First-principles data

crystal	space group	case	method	remark	atomic volume [Å3/atom]
trigonal InAu2Sb3	P3m1	external pressure of 1.5 GPa	r²SCAN	doubtful	30
monoclinic YScN2	C2/m	-	PET-OMat-S (machine-learned potential)	-	13
hexagonal Mn6SnBi	P-6m2	-	PET-OMat-S (machine-learned potential)	-	14
hexagonal CsMgCl3	P63/mmc	(0001)-plane biaxial strain: -4.5%	DFT-LDA	-	23